Computed values

| crystal | space group | case | functional | remark | substitution energy [eV] |
|---|---|---|---|---|---|
| Hg3Zn3S4Se2 | Pmm2 | Li-on-Zn substitution (site 3 of 3), 1-in-6 replacement | DFT-LDA | doubtful: it includes the strain energy of another functional's geometry | -0.18 |
| ZnGeO3 | Pnma | Pb substituting for Ge, 1 in 8 | DFT (PBEsol) | - | 3.34 |
| ordered TiTa0.5Nb0.5C2 | P4mm | Sc-on-Ti substitution (site 1 of 2), 1-in-8 replacement | HSE06 hybrid DFT | doubtful: it includes the strain energy of another functional's geometry | 0.59 |
| Ag3CuIn4Te8 | P-4 | Tl-on-In substitution (site 2 of 3), 1-in-8 replacement | MACE-MPA-0 (machine-learned potential) | - | 0.61 |
| MgCo | Fd-3m | Mn-on-Co substitution (site 1 of 2), 1-in-12 replacement | SevenNet-l3i5 (machine-learned potential) | - | 0.15 |
| Sc2CuSi3 | Fmmm | Ti-on-Sc substitution (next to 2 Cu and 10 Si), 1-in-12 replacement | HSE06 hybrid DFT | doubtful: it includes the strain energy of another functional's geometry | 1.14 |
| Sr2Ru2As2N | C2/m | Sb-on-As substitution, 1-in-8 replacement | rev-vdW-DF2 | doubtful: it includes the strain energy of another functional's geometry | 0.76 |
| La2CuGa4Al3 | C222 | Si-on-Ga substitution (site 2 of 3), 1-in-12 replacement | SG4 | doubtful: it includes the strain energy of another functional's geometry | 0.41 |
| Ti3VC2 | P63/mmc | Mn substituting for V, 1 in 8 | r2SCAN meta-GGA | doubtful | -2.07 |
| Y3VO6 | R-3 | Cl substituting for O (site 2 of 2), 1 in 24 | DFT (PBEsol) | - | 2.80 |
| TaPd | P4/nmm | Sc substituting for Ta, 1 in 16 | MS1 | doubtful: it includes the strain energy of another functional's geometry | -0.67 |
| Y6RhZn | C2/m | Al-on-Zn substitution, 1-in-4 replacement | r2SCAN meta-GGA | - | 0.06 |
| MgBi2O6 | P42/mnm | Ni substituting for Bi, 1 in 8 | HSE06 hybrid DFT | doubtful: it includes the strain energy of another functional's geometry | 3.79 |
| GeSi7C7Sn | P3m1 | Al substituting for Si (site 4 of 7), 1 in 21 | DFT (PBEsol) | - | -1.10 |
| Ge5Si2C | Cmm2 | As substituting for C, 1 in 4 | DFT-LDA | - | -1.97 |
| Co2AgS4 | I4_1/amd | Se-on-S substitution, 1-in-16 replacement | N12 | doubtful: it includes the strain energy of another functional's geometry | 0.10 |